W3S2Se4 (P3m1), +1.5% uniaxial strain along [11-20] | r²SCAN+D3(BJ) | volume: 20.4 Å³ per atom